Calculated properties

formula	symmetry	method	remark	net magnetic moment μ [Bohr magnetons per atom]
Mg6Nb5O17(PO4)	P1	r²SCANh	-	0.00
ScHf2N3	P-3m1	r2SCAN meta-GGA	-	0.00
WTe₂	C2/m, no. 12	r²SCAN+rVV10	-	0.00
Ba₃WO₆	Fm3̄m, no. 225	r²SCANh	-	0.00
Li7Co8GaC32O32	R3m	r2SCAN meta-GGA	-	0.00
YMg₄Cu	Cmmm, no. 65	r2SCAN meta-GGA	-	0.00
Li3Cd6In3Te4Se8	P-4	r²SCAN+rVV10	-	0.00
CoAl₄	Cmmm, no. 65	r2SCAN meta-GGA	-	0.00
ZrSnSi	P4/nmm, no. 129	r2SCAN meta-GGA	-	0.00
NaNi₂SnTe₂	P6₃/mmc, no. 194	r2SCAN meta-GGA	the magnetic order is undecided	0.00
ZnSeO₃	Pnma, no. 62	r²SCAN+rVV10	-	0.00
ScHf₂Ti₆N₁₁	Cm, no. 8	r2SCAN meta-GGA	-	0.00
ordered Ba₀.₅Sr₁.₅GaNbO₆	P4₂/mcm, no. 132	r2SCAN meta-GGA	-	0.00
Tl2Mg11Cd4Te16	Cm	r2SCAN meta-GGA	-	0.00
ScNb₂Tc₂	R3̄m, no. 166	r2SCAN meta-GGA	-	0.00
ordered CsMg₀.₇Zn₀.₃As	C222, no. 21	r²SCAN+rVV10	-	0.00
Ra2SrTi2O7	I4/mmm	r2SCAN meta-GGA	-	0.00
ordered SrSe₀.₅S₀.₅	R3̄m, no. 166	r2SCAN meta-GGA	-	0.00
CaNd₆N₇	R3̄, no. 148	r2SCAN meta-GGA	4f moments left out; the magnetic order is undecided	0.03
Rb₂Ba₁₀Si₄O₁₉	P4/m, no. 83	r2SCAN meta-GGA	-	0.00
Lu2Mg7	R3m	r2SCAN meta-GGA	-	0.00
K₂AlAsS	Pbam, no. 55	HSE06+D3	-	0.00
Y₃Os₃Ga₈	Pm3̄m, no. 221	r2SCAN meta-GGA	-	0.00
CrB₂O₆	Pnma, no. 62	r2SCAN meta-GGA	-	0.00
LaRhSi₂	Cmcm, no. 63	r2SCAN meta-GGA	-	0.00
AcVO3	C2/c	HSE06 hybrid DFT	-	0.00
Sm2RuGe	Amm2	r2SCAN meta-GGA	4f moments left out	0.00
KSc₁₂Mg₁₂B₄₂	P6/mmm, no. 191	r²SCAN+rVV10	-	0.00
YRhGe2	Cmcm	r2SCAN meta-GGA	-	0.00
GdSn22TaO48	Cmm2	r²SCANh	the magnetic order is undecided	0.10
orpiment (As₂S₃)	-	optB86b-vdW	-	0.00
Mo₂OsIr₂N	P3m1, no. 156	r2SCAN meta-GGA	-	0.00